Simulation summary

We ran PW91 on diamond cubic silicon (001) in Fd-3m, cubic (film thickness: 10.9 Å, termination: H) and found that its conduction band minimum below the vacuum level is 3.9 eV. When a two-dimensional (2D) nanosheet of 4H-tin disulfide (4 ML) is calculated with PBEsol+D3 (remark: doubtful), the conduction band minimum below the vacuum level is 5.4 eV. Measurements on SnS2 (P-3m1) find an electron affinity of 4.2 eV.